DFT results

## K2Na2SiCN4 in Cm
PBEsol results
remark: doubtful: the cell and its end members may not have kept one structure
mixing energy relative to K4SiCN4 and Na4SiCN4 in the C2/m structure: 40.79 meV per atom